Calculated properties

[r2SCAN+rVV10//rev-vdW-DF2] (CH₃)₃CNH₂* → CH₃C(CH₂)(CH₃)NH₂* + H* on Rh(111) precovered with 3.0 CH₂CHCH₂/nm², surface cell area 1.01 nm² (remark: the same calculation in rev-vdW-DF2 missed its lab check on clean surfaces' barriers; the slab's lower magnetic state isn't used): E_TS(covered) − E_TS(clean), both relative to the gas phase = 0.98 eV